C6H5FN2 [#2] (at a pressure of 3 GPa) was studied in HSE06+D3(BJ) (remark: doubtful), where its effective mass of electrons equals 4.19 m₀.

Within vdW-DF, gallium(II) sulfide [#166] (biaxially strained by -1% in the (10-10) plane) (remark: doubtful) is found to have an effective mass of electrons of 0.21 m₀.

Within HSE, InTlF6 [#148] is found to have an effective mass of electrons of 0.52 m₀.

Within r²SCAN, LaGaH4F2 [#139] (at the lattice parameters of LuGaH4F2) is found to have an effective mass of electrons of 0.77 m₀.

Sr2Ca2Sb2Te [I4/mmm] was studied in r²SCAN+rVV10, where its effective mass of electrons equals 0.33 m₀.

CaAg2S2 [P-3m1] was studied in r²SCAN, where its effective mass of electrons equals 0.20 m₀.

Within GGA-PBEsol, In2Ga3P4Sb [#8] (at the lattice parameters of In2Al3P4Sb) is found to have an effective mass of electrons of 0.06 m₀.

Sr2PI [#166] (at the lattice parameters of Sr2AsI) was studied in r²SCAN, where its effective mass of electrons equals 0.47 m₀.

Within GFN1-xTB (tight binding), Ag2ZnBr2I2 [#1] is found to have an effective mass of electrons of 0.53 m₀.

Within GLLB-SC, silicon dioxide [#1] is found to have an effective mass of electrons of 0.64 m₀. When SiO2 (amorphous) is measured, the electron mass is 0.5 m_e (film, tunnelling effective mass, thermally grown thin oxide, Fowler-Nordheim tunnelling).

lanthanum(III) bromide [#148] was studied in HSE12, where its effective mass of electrons equals 1.86 m₀.

Ir4P4Se3S [R3] was studied in HLE16, where its effective mass of electrons equals 0.47 m₀.

BaNiO2 [#63] (biaxially strained by +0.8% in the (100) plane) was studied in LDA (remark: doubtful: the gap is so narrow that the bands may be inverted), where its effective mass of electrons equals 1.35 m₀.

GaAlSb2 [Pmm2] was studied in LDA, where its effective mass of electrons equals 0.04 m₀.

Within HLE17, Pb2CPNIBr [#6] is found to have an effective mass of electrons of 0.84 m₀.

BeMg2SSe2 [#44] was studied in LMBJ, where its effective mass of electrons equals 0.53 m₀.

Within LDA, Cu4CdHgI8 [#38] is found to have an effective mass of electrons of 0.21 m₀.

Within rVV10, C2H9N4O4P [#9] (remark: doubtful) is found to have an effective mass of electrons of 3.01 m₀.

Within r²SCAN, BN [F-43m] is found to have an effective mass of electrons of 0.37 m₀.

CsNa2PO4 [#121] was studied in HSE, where its effective mass of electrons equals 0.46 m₀.

Within r²SCAN, Pb5CdSe3Te3 [#156] (-4.5% (11-20) biaxial strain, out-of-plane dimension fixed) is found to have an effective mass of electrons of 0.19 m₀.

davemaoite (calcium metasilicate) [#221] (-2.25% (001) biaxial strain, out-of-plane dimension fixed) was studied in LDA, where its effective mass of electrons equals 0.43 m₀.

MgPb3SnTe5 [#160] was studied in r²SCAN, where its effective mass of electrons equals 0.16 m₀.

Within GFN1-xTB (tight binding), 33R-silicon carbide is found to have an effective mass of electrons of 0.58 m₀. As measured, SiC (α, P63mc) has an electron mass of 0.62 m_e (weighted average over directions).